K2Se3Sn in P-1 was studied in r²SCAN, where its crystal density equals 3.54 g/cm³, its E_compound − E_competing phases equals -5 meV/atom and its cohesive energy (E_coh) equals 3.14 eV per atom. As measured, it has a density of 3.53 g/cm³ (triclinic, single crystal, calculated from X-ray cell).